| Crystal | Symmetry | Case | Method | Remark | Result |
|---|---|---|---|---|---|
| a Si vacancy near the interface of pseudomorphic Ge on Si(001) | - | 7.5 Å into the Si from interface 1, at a site bonded to 4 Si | HSE06 | one site in one model; this method missed its lab check | disproportionation energy U_eff for 2 D^q → D^(q+1) + D^(q−1), q = -1 0.11 eV |
| rhombohedral lanthanum aluminum oxide | - | Ni at the Al position (NiAl), in its lowest form at each charge | r²SCAN | not checked against measurements | (+/0) defect level above the top of the valence band 1.08 eV |
| amorphous indium gallium zinc oxide with an atomic ratio of In:Ga:Zn = 3:1:1 | - | O atom (bonded to 3 In and 1 Zn; 2.63 Å from the defect) at an O vacancy holding two H (charge +2; as one H on metal and a hydroxyl; the missing O was bonded to 3 In and 1 Zn; nearest metals In at 2.1 Å, In at 2.2 Å, Zn at 2.7 Å, In at 2.7 Å and Zn at 2.9 Å) | r²SCAN | not checked against measurements; a learned potential made the glass; without the cell's charged background, about 0.2 eV higher per unit of positive charge; with the core hole its sign may differ | O 1s binding energy shift in the initial-state approximation, relative to the O mean in the pristine film 0.40 eV; initial-state O 1s core-level binding energy shift relative to the same atom in the defect-free structure -0.13 eV |
| magnesia | - | Hg at the Mg position (HgMg), charge +2, spin 1, about Oh symmetry, nucleus: O with 5 Mg at 2.13 to 2.16 Å and 1 Hg at 2.15 Å, 2.15 Å from the atom with the most spin, mean of 6 alike | PBEsol on HSE06 geometries | - | Fermi contact hyperfine coupling a_iso of ¹⁷O -14.7 MHz; anisotropic ¹⁷O hyperfine coupling constant b (A∥ = a + 2b) -17.5 MHz; ¹⁷O nuclear quadrupole coupling e²Qq/h -6.38 MHz; N↑ − N↓ in the atom's Voronoi cell 0.213 electrons |
| non-crystalline In-Zn oxide of metal composition In:Zn = 1:1 | - | O atom (neighbours Zn at 1.95 Å (which has 4 O), Zn at 1.99 Å (4 O), In at 2.11 Å (5 O), Zn at 2.21 Å (5 O); 3.24 Å from the defect) at an O vacancy holding one H (charge -1; as H on metal; the missing O was bonded to 1 In and 2 Zn; nearest metals Zn at 1.8 Å, In at 2.4 Å, Zn at 2.4 Å, In at 3.4 Å and Zn at 3.7 Å) | r2SCAN ΔSCF | not checked against measurements; a learned potential made the glass; it may ionize in a larger cell; metals trap two of the electrons, and in HSE06 such forms are almost never as stable as charge +1; without the cell's charged background, about 0.2 eV higher per unit of positive charge | O 1s XPS binding energy shift vs. the mean over O atoms in the defect-free film -0.34 eV |
| non-crystalline Ga-Zn oxide of metal composition Ga:Zn = 1:1 | - | 90 O atoms, defect-free, quenched sample 4 | r²SCAN | not checked against measurements; a learned potential made the glass | mean initial-state ΔEB(O 1s) for the 31 sites with 2 Ga + 1 Zn coordination (zero at the mean of all O sites) -0.08 eV; mean initial-state ΔEB(O 1s) for the 17 sites with 2 Ga + 2 Zn coordination (zero at the mean of all O sites) 0.35 eV; initial-state O 1s core-level shift (CLS) from the mean binding energy of all O sites, averaged over the 6 with 3 Ga nearest neighbours 0.30 eV; mean initial-state ΔEB(O 1s) for the 3 sites with 3 Ga + 1 Zn coordination (zero at the mean of all O sites) 0.12 eV; mean initial-state ΔEB(O 1s) for the 17 sites with 1 Ga + 2 Zn coordination (zero at the mean of all O sites) -0.36 eV; mean initial-state ΔEB(O 1s) for the 12 sites with 1 Ga + 3 Zn coordination (zero at the mean of all O sites) 0.17 eV |
| Al2SiO5 on (0001) GaN | - | Ga atom (bonded to 1 H at 1.83 Å and 4 N at 1.96 to 2.02 Å; bonded to the added H; 4.2 Å into the GaN from the interface at the N face (000-1) of GaN) at interstitial H (charge -1; 4.9 Å into the GaN from the interface at the N face (000-1) of GaN) in a stack | HSE06 ΔSCF | atoms' shifts narrowly missed their lab check; one small model of the interface | Ga 2p XPS chemical shift relative to the average binding energy inside defect-free GaN -0.64 eV |
| SiH2I2* → SiHI2* + H* on Ni/Si-terminated NiSi(111) with 8.6 preadsorbed CO per nm² | - | 1.16 nm² cell | r2SCAN+rVV10//rev-vdW-DF2 | the same calculation in rev-vdW-DF2 missed its lab check on clean surfaces' barriers; the surface itself rearranges; it may split as it lands; the layer rearranges into a higher form than its reference, and a lower one may exist; the barrier may be too low, as DFT didn't follow the whole path | Ea from the adsorbed reactant 1.99 eV |
| cadmium(II) selenide | P6_3mc | substitutional As solute on the Se site at the (0001) deformation fault (I2), charge -1 | r2SCAN (VASP) | not checked against measurements; uncertain by about 0.01 eV from the potential step across the fault | dopant segregation energy at the site closest to the fault plane, taken from the side of the polar fault with the lower dopant energy, negative values meaning segregation is favored 0.012 eV; minimum segregation energy over sites near the planar fault, for the side of the polar fault on which the defect has the lower energy, negative if bound to the fault -0.004 eV |
| amorphous La2Si2O7 | - | reaction Si-O + NH3 → Si-NH2 + H-O of one molecule with one Si-O bond, at one 1.63 Å bond picked for a low transition state, with the attacked Si bonded to 4 O, and the leaving O to 1 Si and 2 La at angles of 100° and 130° to the bond | PBE0-D3(BJ) on r2SCAN+rVV10 geometries | barely checked against measurements; a learned potential made the glass; other bonds change too; probably about 0.2 eV too low, to judge by coupled cluster on molecules; the search is unsure in glasses with a metal; the highest of 3 saddles; includes the molecule's move from another atom, where it may react more easily | energy barrier relative to the most stable pre-reaction complex at the bond 0.94 eV |
| polar orthorhombic (Pca21) ZrO2 with Sn on 6.25% of the cation sites | - | clamped to the polar phase's (111) plane at +2% biaxial strain, in its own lowest orientation, one quasi-random Zr30Sn2O64 cell | r2SCAN+rVV10 | - | unit-cell volume per cation site 34.71 Å3; average in-plane stress (positive = tensile, negative = compressive) 5.3 GPa |
| bare θ-TaN(0001), ending in Ta | - | C atom (in C4H12NSi; bonded to 3 H and Si) of reacted SiMe2(NMe2)2 (split into C4H12NSi (on Ta) and C2H6N (on Ta)), coverage 1.12 per nm² | r2SCAN on r2SCAN+rVV10 geometries | the surface is metastable, as it has a lower form; other products may be lower; the hole is probably overscreened in this small cell | Q_Bader of C (final state, incl. core-hole charge) -1.35 e; screening electrons gained by the adsorbate with the core hole (Bader count, which overstates charge transfer) 0.75 |
| elementary step *C2H2 → *CHC + *H over Sc/Si-terminated ScSi(010) (lattice parameters ordered c < a < b) | - | - | rev-vdW-DF2 | - | C-H separation at the saddle point for the dissociating bond 1.70 Å; imaginary frequency of the transition state (magnitude, rigid slab) 809 1/cm; net atomic Bader charges summed over the adsorbate in the transition state -2.18 e; ZPE(TS) − ZPE(reactant state) -0.20 eV |
| Si-O hydrolysis step in acidic wet etching of SiO2 (modeled by the Si(OSiH3)F2-OSiH3 cluster) with aqueous H3O⁺ | - | no further explicit waters, etchant at 1 mol/L, associative path | r2SCAN-D4/SMD//B3LYP-D4 | this method missed its lab check; a structure keeps a stray imaginary mode; with so few waters the separated reactants lie too high, so the etchant seems too reactive | free energy of the pre-reaction complex with respect to the isolated reactants at 25 °C 30.0 kJ mol⁻¹ |
| clean Ge(100)-p(2×2) with buckled dimers | - | Ge atom (in Cl2Ge; bonded to 2 Cl, and to Ge of the surface) of reacted GeCl4 (split into Cl2Ge (on Ge) and 2 × Cl (on Ge)), coverage 0.78 per nm² | r2SCAN ΔSCF on r2SCAN+rVV10 geometries | not checked against measurements; a 3p hole stands in for the 3d one; other products may be lower; less sure, as electrons probably drifted into a level that the hole pulls down | ΔBE(Ge 3d5/2) vs. gas-phase GeCl4 (reference Ge bonded to 4 Cl) -4.15 eV; screening term in ΔEB(Ge 3d5/2) relative to Ge bound to 4 Cl in GeCl4(g) -2.31 eV |
| germanium-doped BAs (F-43m) with a dopant concentration of 5.7×10²⁰ atoms/cm³ (1.56% of the boron replaced) | - | periodic array of neutral dopants, at the undoped r2SCAN lattice, no spin-orbit coupling | LAK on r2SCAN geometries | the same calculation in HSE06 missed its lab check | computed band-gap change ΔEg for jellium electron doping of the pure host to the same carrier concentration -0.004 eV; optical effective mass for the same electron doping modelled by a uniform neutralising background instead of dopants 0.335 m0; bare plasma energy of the jellium-doped host at the same electron density 1.53 eV |